Computed values

MgF2(110), ligand transfer F* + SiBr4 → Br* + SiFBr3, which hands Br to a top Mg atom (originally bonded to 5 F), 1.58 nm² cell by rev-vdW-DF2//r2SCAN+rVV10 (remark: not checked against measurements; the ligand ends on another atom) => reaction energy (from the most strongly bound state found to the separated products) 0.83 eV
Al(CH₃)I(ads) → AlI(ads) + CH₃(ads) on η2-phase CuAl(001), Al/Cu-terminated, Miller indices referred to axes b < c < a by rev-vdW-DF2 (remark: this method puts whole depositions too far uphill) => reaction energy (each species adsorbed separately) -0.07 eV
the reaction BF2* → BF* + F* on Pt(111) by optB88-vdW//rev-vdW-DF2 (remark: not checked against measurements) => reaction energy (each species adsorbed separately) 1.18 eV
bare TiO₂ anatase (001), etch step *TiF2 + HF(g) → *TiF2-F + H (on 1 F) (HF splitting its H-F bond; once the site has reacted with 2 HF), surface area of 1.28 nm² per cell by HSE06-D3(BJ)//r2SCAN+rVV10 (remark: not checked against measurements; other bonds change too; the product isn't quite the equation's; the surface is metastable, as it has a lower form) => reaction energy (from the separated reactants to the product) -0.72 eV
OSG (SiCOH) with one methyl group per Si atom (modeled as Si₂₂C₂₂O₃₃H₆₆), reaction Si-CH3 + HBr → Si-Br + CH4 of one molecule with one Si-CH3 bond, for one 1.85 Å Si–C bond selected for low transition-state energy, attacked Si coordinated by 2 O and 2 C, leaving C by 3 H and 1 Si, at 111°, 111° and 113° to the breaking bond by r2SCAN+rVV10 (remark: this method missed its lab check on reaction energies; the glass is a bond-switching model) => reaction energy (from the free gas and the empty glass, with the by-product removed to the gas, negative if favourable) -1.13 eV
the reaction CpH* → (Cp)* + H* on Al-terminated Ni2Al3(10-11) by r2SCAN+rVV10//rev-vdW-DF2 (remark: not checked against measurements) => reaction energy (each species adsorbed separately) -0.09 eV
N2H4* → 2 NH2* on F-precovered Ir(111) (7.8 F/nm²), 1.03 nm² cell by r2SCAN+rVV10//rev-vdW-DF2 (remark: not checked against measurements) => reaction energy (each species adsorbed separately) -0.10 eV
(0001) surface of β-Si₃N₄ covered with NH₂ (6.0 nm⁻²) and NH (6.0 nm⁻²), reaction N-Si(SiCl3)Cl2* + NH2 → N-Si(SiCl3)Cl(NH2)* + Cl (ligand's substitution by a radical; following N-H* + Si2Cl6 → N-Si(SiCl3)Cl2* + HCl; the grafted Si is bonded to one NH of the surface; SiCl3 = trichlorosilyl), in-plane supercell area of 1.50 nm² by HSE06-D3(BJ)//r2SCAN+rVV10 with a CCSD(T) cluster correction (remark: not checked against measurements) => reaction energy (from the separated reactants to the separated products) -0.06 eV
CoO(100) at zero adsorbate coverage, ligand transfer O* + SF4 → O-SF3* + F*, which hands F to a top Co atom (originally bonded to 5 O), surface area of 1.42 nm² per cell by rev-vdW-DF2//r2SCAN+rVV10 (remark: not checked against measurements; includes a rearrangement of the surface; other bonds change too) => reaction energy (from the separated reactants to the product, at the best site found) -1.66 eV
reaction AlH2(Cp)* → AlH2* + (Cp)* on Al-terminated NiAl(100) by r2SCAN+rVV10//rev-vdW-DF2 (remark: this method puts whole depositions too far uphill; an adsorbate's ring lies on the surface, and has nearly left its metal) => reaction energy (each species adsorbed separately) -0.39 eV
the reaction SiF2CH3* → CH3* + SiF2* on Si/Ti-terminated Ti5Si3(0001) by r2SCAN+rVV10//rev-vdW-DF2 (remark: not checked against measurements; run without spin, with rev-vdW-DF2's change with spin added; the program warned about an electronic state) => reaction energy (each species adsorbed separately) -0.29 eV
the reaction cyclo[CH(SiCl)CHCHCHCH]* → cyclo[CH(Si)CHCHCHCH]* + Cl* on Ni/Si-terminated NiSi(010) (axes b < a < c) by r2SCAN+rVV10//rev-vdW-DF2 (remark: not checked against measurements) => reaction energy (each species adsorbed separately) -0.01 eV
amorphous Zr2Al2O7, reaction Al-O + H2 → Al-H + H-O of one molecule with one Al-O bond, at one 1.86 Å bond picked for a low transition state, with the attacked Al bonded to 5 O, and the leaving O to 2 Al and 2 Zr at angles of 90°, 132° and 140° to the bond by r2SCAN+rVV10 (remark: this method missed its lab check on reaction energies; a learned potential made the glass; other bonds change too; the search is unsure in glasses with a metal) => reaction energy (from the free gas and the empty glass, negative if favourable) 0.77 eV
cyclo[C(CH₃)(NCH₃)N(CH₃)SiH]* → cyclo[C(CH₃)(NCH₃)N(CH₃)Si]* + H* on Co(0001) by RPBE//rev-vdW-DF2 (remark: not checked against measurements) => reaction energy (each species adsorbed separately) -0.40 eV
otherwise uncovered germanium (001) surface with 2×1 periodicity, reaction SnH3* → SnH2* + H* (decomposition of an adsorbed fragment; the group's H moves to a surface Ge atom that is two bonds from its site, and its Sn atom bonds to a surface Ge atom that is two bonds from its site) at the two atoms of one dimer (Ge-SnH3 and Ge-H), A = 2.56 nm² per surface cell by RPBE//r2SCAN+rVV10 (remark: not checked against measurements; a state with two lone dangling bonds may have a lower, spin-polarized form) => reaction energy -0.03 eV
amorphous-phase GeSe, reaction Ge-Ge + HCl → Ge-Cl + H-Ge of one molecule with one Ge-Ge bond, at one representative 2.47 Å bond, attacked Ge coordinated to 2 Se and 2 Ge, leaving Ge coordinated to 2 Se and 2 Ge at 91°, 102° and 151° to that bond by r2SCAN+rVV10 (remark: this method missed its lab check on reaction energies; a learned potential made the glass) => reaction energy (from the free gas and the empty glass, negative if favourable) 1.34 eV